- excess argon atom in a-Ru50Ta50, in one cell, at the most stable site, with nearby atoms Ta 2.47, Ta 2.49, Ru 2.60, Ta 2.70, Ta 3.08 Å away, without zero-point energy: RPBE on rescaled r2SCAN geometries (remark: not checked against measurements; a learned potential made the glass) solution energy at the most stable site per atom, relative to Ar gas 6.49 eV
- an extra Cl atom in amorphous W64B20N16, mean over cells, without zero-point energy: PBEsol on rescaled r2SCAN geometries (remark: not checked against measurements; a most stable site has a host atom moved to another place, and a lower one may have been missed; a learned potential made the glass) energy of solution per solute atom at the most favorable site with respect to gas-phase Cl2 0.60 eV
- excess sulfur atom in a-WSi2, in one cell, at the most stable site, with nearby atoms Si 2.19, Si 2.36, Si 2.36, W 2.47 Å away, without zero-point energy: DFT (r2SCAN) (remark: not checked against measurements; a most stable site has a host atom moved to another place, and a lower one may have been missed; a learned potential made the glass) E_sol (most stable site, per atom, vs. triplet S2 gas) -0.99 eV
- excess bromine atom in a-TaN, in one cell, at the most stable site, with nearby atoms Ta 2.55, N 2.81, N 2.84, N 2.86, Ta 2.86, Ta 2.92, Ta 3.00, Ta 3.06, Ta 3.14 Å away, without zero-point energy: RPBE on rescaled r2SCAN geometries (remark: not checked against measurements; a learned potential made the glass) energy of solution per solute atom at the most favorable site with respect to gas-phase Br2 0.45 eV